First-principles data

At the r2SCAN on r2SCAN+rVV10 geometries level, a C atom (bonded to 2 H, C and Al; one of 3 alike) of intact adsorbed AlEt3 on amorphous SiO₂ with a surface Si-CH₃ density of 4.1 nm⁻² (coverage 0.69 per nm²) (remark: one small patch, and a learned potential made the glass; at best metastable, as a reacted form is lower) shows a ground-state q_Bader(C) of -0.59 e, a C Bader charge (core-hole state, incl. hole charge) of -1.30 e, a ΔN_Bader of the adsorbate (core-hole state minus ground state, overestimates charge transfer) of 0.07 and a full span of initial-state C 1s XPS shifts within the set of like atoms (highest − lowest) of 0.23 eV.
At the r2SCAN meta-GGA level, Te on As's site at the Ga core of the 30° Shockley partial in GaAs (F-43m) (Burgers vector 1/6⟨112⟩, line along ⟨110⟩, glide plane (111), core structure: glide set, with its core atoms paired along the line, one defect per 16.0 Å of line) shows a Te nearest-neighbour distance at the dislocation core (q = +1) of 2.7 Å, a Löwdin charge on Te at the dislocation core in charge state +1 of 0.25 e, a distance of the lowest-energy site from the dislocation core centre, charge state +1 of 2.0 Å and an excess Voronoi cell volume in the defect-free core at its preferred segregation site (charge state +1) of 9.2 %.
At the LAK on r2SCAN geometries level, an O atom (bonded to 4 In at 2.12 to 2.19 Å) in amorphous In-Ga-Zn-O (In:Ga:Zn = 5:1:3) (defect-free, quenched sample 4) (remark: such values missed their lab check; a learned potential made the glass) shows a nuclear quadrupole coupling constant C_Q of ¹⁷O of 2.48 MHz.
At the transition-state theory on optB88-vdW//r2SCAN+rVV10 level, the reaction Hf(NMe2)4 → HfC8H24N4(H2)* (in which the surface's O-H bond parts, with what it took from the surface in brackets; Hf(NMe2)4 = tetrakis(dimethylamido)hafnium) at a full inhibitor layer of bis(dimethylamino)dimethylsilane (bound by SiMe2(NMe2)2 + H* → SiC4H12N* + C2H7N; 3.1 per nm²), less one molecule per cell, on amorphous Ta₂O₅ with 4.7 OH/nm² (1.27 nm² cell, gas at 10 Pa) (remark: not checked against measurements; a lower path may exist; from a constrained structure, not a true saddle; one patch of a glass that a learned potential made; the slab has a lower form; with estimated vibrations) shows a log10 of the surface reaction rate constant relative to the adsorbed state, k in s⁻¹, T = 250 °C of -0.6.